crystal, space group, method, remark, "energy of mixing ΔE_mix (reference states: Cd4BeSTe4 and Hg4BeSTe4, both in space group R3m) [meV atom⁻¹]"
Cd3HgBeSTe4, Pm, r2SCAN0, doubtful: it includes the strain energy of another functional's geometry, -4.372